PBEsol+D3(BJ) run on ordered Na0.5Li0.5MgF3 in Amm2 (remark: doubtful: it includes the strain energy of another functional's geometry) finished: energy of mixing from NaMgF3 and LiMgF3 in the Cmcm structure = 6.716 meV/atom